DFT results

- bare W(110) surface, C atom (bonded to 3 H and N; one of 2 alike) of intact adsorbed HNMe2, surface coverage 0.88 nm⁻²: r2SCAN on r2SCAN+rVV10 geometries Bader atomic charge q(C) in the electronic ground state 0.32 e, final-state Bader charge of C, including the core-hole charge -0.81 e, change in adsorbate Bader electron population from the ground state to the core-hole state (overestimates electron transfer) 0.37
- the aqueous oxidation of the Si-Si bond of SiH3-SiH3 (a cluster model of silicon) by Br2, 3 further explicit waters, etchant at 1 mol/L, one-step oxidation: B3LYP-D4/C-PCM (remark: this method missed its lab check) ΔG at 25 °C from the lower to the upper of the two points defining the ωB97M-V barrier 70.5 kJ mol⁻¹